formula	symmetry	case	functional	remark	surface energy σ [J m⁻²]
AuFe2Zr3	No. 123	(101)-oriented surface, 8.9 Å slab	DFT (r2SCAN)	doubtful: it includes the strain energy of another functional's geometry	2.09
YAgS2	P3m1	(11-20) surface, 8.0 Å film	DFT (r2SCAN)	-	0.64
Mn3Si	No. 59	(100)-oriented surface, 4.1 Å slab	DFT (r2SCAN)	doubtful: it includes the strain energy of another functional's geometry	2.11
In4AuPdSr2	No. 38	(010)-oriented surface, 6.8 Å slab	r2SCAN+SOC	doubtful: it includes the strain energy of another functional's geometry	0.88
Ge5S2Se2Te	R3m	(11-20) surface, 5.9 Å film	PET-OMat-S (machine-learned potential)	-	0.32
NiAuSn4	P4/mmm	(101) surface, 7.4 Å film	DFT-PBEsol	-	0.53
YMoO3	Pnma	(100) surface, 11.8 Å film	HSE12s	not the ground state; doubtful: it includes the strain energy of another functional's geometry	1.58
MgSrSi	No. 62	(100)-oriented surface, 3.9 Å slab	DFT-PBEsol	-	0.93
Al4CuAg	No. 156	(11-20)-oriented surface, 7.1 Å slab	HISS	doubtful: it includes the strain energy of another functional's geometry	1.05
AlFeRuTa	No. 216	(110)-oriented surface, 4.2 Å slab	PBEsol+SOC	doubtful: it includes the strain energy of another functional's geometry	2.79
PtIr2Ti3	No. 123	(101)-oriented surface, 11.1 Å slab	SOGGA	doubtful: it includes the strain energy of another functional's geometry	2.76
La3Al4Ge2	C2/m	(010) surface, 6.5 Å film	PET-OMat-S (machine-learned potential)	-	1.02
IrZr2P	No. 11	(001)-oriented surface, 21.2 Å slab	BEEF-vdW	doubtful: it includes the strain energy of another functional's geometry	1.86
Pd5Co	No. 65	(100)-oriented surface, 3.8 Å slab	DFT (r2SCAN)	-	1.73
Al2Ni2Y	No. 139	(100)-oriented surface, 5.9 Å slab	DFT-PBEsol	-	1.69
CoNbSi	No. 129	(001)-oriented surface, 12.3 Å slab	MACE-MPA-0 (machine-learned potential)	-	2.36
Al5AsSb4	Imm2	(100) surface, 4.3 Å film	DFT-PBEsol	-	0.55
CuIrTi4	No. 123	(110)-oriented surface, 4.2 Å slab	r2SCAN+SOC	-	2.12
NaAuC2	P4/mmm	(110) surface, 10.5 Å film	hybrid DFT (HSE06)	-	0.15
ordered In0.5GaAl0.5O3	No. 148	(11-20)-oriented surface, 5.2 Å slab	DFT-PBEsol	-	1.21
ZnNiY2	No. 123	(110)-oriented surface, 12.1 Å slab	DFT-PBEsol	-	1.21
CsBr3	No. 166	(11-20)-oriented surface, 16.0 Å slab	PET-MAD-S 1.6 (machine-learned potential)	-	0.09
In2B2PAs3	No. 8	(010)-oriented surface, 5.6 Å slab	HSE12s	doubtful: it includes the strain energy of another functional's geometry	0.32
Mo2WV2	No. 166	(10-11)-oriented surface, 7.2 Å slab	hybrid DFT (HSE06)	doubtful: it includes the strain energy of another functional's geometry	3.51